Computed values

monoclinic Sr2PtZn2 in C2/m, #12 / r2SCAN meta-GGA / electrons per atom (filled shells, Pt 5d): 9.5 / band centre from the Fermi level (filled shells, Pt 5d): -3.00 eV / electrons per atom (filled shells, Zn 3d): 10 / band centre from the Fermi level (filled shells, Zn 3d): -7.44 eV
monoclinic La6Zn2C in P2_1/c, #14 / r2SCAN meta-GGA / electrons per atom (filled shells, C 2p): 3.0 / band centre from the Fermi level (filled shells, C 2p): -2.18 eV
Ca8Pd2Au3 in Cmmm / r2SCAN meta-GGA / electrons per atom (filled shells, Pd 4d): 9.7 / band centre from the Fermi level (filled shells, Pd 4d): -2.98 eV / electrons per atom (filled shells, Au 5d): 9.8 / band centre from the Fermi level (filled shells, Au 5d): -4.93 eV
monoclinic TlIn5S8 in Cm, #8 / r2SCAN meta-GGA / electrons per atom (filled shells, S 3p): 4.6 / band centre from the valence band top (filled shells, S 3p): -1.95 eV
hexagonal Sc6CuAs2 in P-62m, #189 / r2SCAN meta-GGA / electrons per atom (filled shells, Sc 3d): 1.9 / band centre from the Fermi level (filled shells, Sc 3d): -1.69 eV / electrons per atom (filled shells, Cu 3d): 9.6 / band centre from the Fermi level (filled shells, Cu 3d): -3.57 eV / electrons per atom (filled shells, As 4s): 1.6 / band centre from the Fermi level (filled shells, As 4s): -11.64 eV
monoclinic C12H10Cl2N2S2 in P2_1/c, #14 / r2SCAN+rVV10 / electrons per atom (filled shells, S 3p): 3.7 / band centre from the valence band top (filled shells, S 3p): -3.53 eV / electrons per atom (filled shells, Cl 3p): 5.0 / band centre from the valence band top (filled shells, Cl 3p): -3.86 eV
trigonal NbW3Be8 in P3m1, #156 / r2SCAN meta-GGA / electrons per atom (filled shells, Nb 4d): 4.1 / band centre from the Fermi level (filled shells, Nb 4d): -2.13 eV / electrons per atom (filled shells, W 5d): 4.8 / band centre from the Fermi level (filled shells, W 5d): -2.35 eV
rhombohedral CaNiIr2Ga4 in R-3m, #166 / r2SCAN meta-GGA / electrons per atom (filled shells, Ga 4p): 2.3 / band centre from the Fermi level (filled shells, Ga 4p): -3.96 eV
orthorhombic SrZnAl3 in Cmcm, #63 / r2SCAN meta-GGA / electrons per atom (filled shells, Zn 3d): 9.9 / band centre from the Fermi level (filled shells, Zn 3d): -7.58 eV / electrons per atom (filled shells, Al 3p): 2.6 / band centre from the Fermi level (filled shells, Al 3p): -2.84 eV
neltnerite (CaMn6SiO12) / r2SCAN+U / electrons per atom (filled shells, Mn 3d): 4.9 / band centre from the valence band top (filled shells, Mn 3d): -3.97 eV / electrons per atom (filled shells, Si 3p): 0.9 / band centre from the valence band top (filled shells, Si 3p): -5.78 eV / electrons per atom (filled shells, O 2p): 5.1 / band centre from the valence band top (filled shells, O 2p): -3.82 eV
CeCrSbO6 in P-31c / r2SCAN+U / electrons per atom (filled shells, Sb 5s): 0.7 / band centre from the valence band top (filled shells, Sb 5s): -8.30 eV / electrons per atom (filled shells, Sb 5p): 1.0 / band centre from the valence band top (filled shells, Sb 5p): -5.24 eV / electrons per atom (filled shells, O 2p): 4.9 / band centre from the valence band top (filled shells, O 2p): -3.04 eV
orthorhombic Y2RuRhGa in Imm2, #44 / r2SCAN meta-GGA / electrons per atom (filled shells, Ga 4s): 1.2 / band centre from the Fermi level (filled shells, Ga 4s): -7.01 eV / electrons per atom (filled shells, Ga 4p): 2.1 / band centre from the Fermi level (filled shells, Ga 4p): -3.00 eV
Sr2Zn2Ga3 in C2/m / r2SCAN meta-GGA / electrons per atom (filled shells, Zn 3d): 10 / band centre from the Fermi level (filled shells, Zn 3d): -7.56 eV / electrons per atom (filled shells, Ga 4s): 1.4 / band centre from the Fermi level (filled shells, Ga 4s): -6.40 eV / electrons per atom (filled shells, Ga 4p): 2.9 / band centre from the Fermi level (filled shells, Ga 4p): -2.65 eV
triclinic KIrH2Cl8 in P-1, #2 / r2SCAN+rVV10 / electrons per atom (filled shells, K 3p): 6.0 / band centre from the valence band top (filled shells, K 3p): -12.04 eV / electrons per atom (filled shells, Ir 5d): 6.9 / band centre from the valence band top (filled shells, Ir 5d): -3.76 eV / electrons per atom (filled shells, H 1s): 0.4 / band centre from the valence band top (filled shells, H 1s): -5.57 eV
Ca2Au2In in Immm / r2SCAN meta-GGA / electrons per atom (filled shells, Au 5d): 9.8 / band centre from the Fermi level (filled shells, Au 5d): -4.83 eV / electrons per atom (filled shells, In 5s): 1.6 / band centre from the Fermi level (filled shells, In 5s): -5.52 eV / electrons per atom (filled shells, In 5p): 3.1 / band centre from the Fermi level (filled shells, In 5p): -2.15 eV
rhombohedral TlBi2NiO6 in R3, #146 / r2SCAN+U / electrons per atom (filled shells, Bi 6p): 1.3 / band centre from the valence band top (filled shells, Bi 6p): -4.13 eV / electrons per atom (filled shells, Ni 3d): 8.2 / band centre from the valence band top (filled shells, Ni 3d): -3.16 eV / electrons per atom (filled shells, O 2p): 5.0 / band centre from the valence band top (filled shells, O 2p): -3.02 eV
Lu3Ir in Pnma / r2SCAN meta-GGA / electrons per atom (filled shells, Lu 5d): 2.1 / band centre from the Fermi level (filled shells, Lu 5d): -2.12 eV / electrons per atom (filled shells, Lu 4f): 14 / band centre from the Fermi level (filled shells, Lu 4f): -5.03 eV / electrons per atom (filled shells, Ir 5d): 8.1 / band centre from the Fermi level (filled shells, Ir 5d): -3.04 eV
cubic LaMgCuGa in F-43m, #216 / r2SCAN meta-GGA / electrons per atom (filled shells, La 5d): 2.8 / band centre from the Fermi level (filled shells, La 5d): -2.26 eV / electrons per atom (filled shells, La 4f): 0.2 / band centre from the Fermi level (filled shells, La 4f): -1.48 eV / electrons per atom (filled shells, Cu 3d): 9.7 / band centre from the Fermi level (filled shells, Cu 3d): -2.85 eV
Cs2PaI6 in Fm-3m / r2SCAN+rVV10 / electrons per atom (filled shells, Cs 5p): 6.0 / band centre from the valence band top (filled shells, Cs 5p): -8.94 eV / electrons per atom (filled shells, Pa 6d): 2.5 / electrons per atom (filled shells, Pa 5f): 1.9 / band centre from the valence band top (filled shells, Pa 5f): -0.97 eV / electrons per atom (filled shells, I 5p): 5.3
NiAuGa2Te4 in I-4 / r2SCAN+rVV10 / electrons per atom (filled shells, Ga 4p): 1.9 / electrons per atom (filled shells, Te 5s): 1.7 / band centre from the Fermi level (filled shells, Te 5s): -12.15 eV / electrons per atom (filled shells, Te 5p): 4.3 / band centre from the Fermi level (filled shells, Te 5p): -3.74 eV
monoclinic AgCrTeO6 in Cc, #9 / r2SCAN meta-GGA / electrons per atom (filled shells, Te 5p): 1.2 / band centre from the valence band top (filled shells, Te 5p): -6.14 eV / electrons per atom (filled shells, O 2p): 4.9 / band centre from the valence band top (filled shells, O 2p): -3.42 eV
cubic Sr2PdPt in Fm-3m, #225 / r2SCAN meta-GGA / electrons per atom (filled shells, Pd 4d): 9.7 / band centre from the Fermi level (filled shells, Pd 4d): -2.21 eV / electrons per atom (filled shells, Pt 5d): 9.5 / band centre from the Fermi level (filled shells, Pt 5d): -2.34 eV
trigonal Li2Mg6Au in P-3m1, #164 / r2SCAN meta-GGA / electrons per atom (filled shells, Au 5d): 9.8 / band centre from the Fermi level (filled shells, Au 5d): -4.96 eV
C2H6N8O4 in P-1 / r2SCAN+rVV10 / electrons per atom (filled shells, C 2p): 2.6 / band centre from the valence band top (filled shells, C 2p): -5.42 eV / electrons per atom (filled shells, H 1s): 0.6 / band centre from the valence band top (filled shells, H 1s): -6.54 eV / electrons per atom (filled shells, O 2p): 4.4 / band centre from the valence band top (filled shells, O 2p): -3.21 eV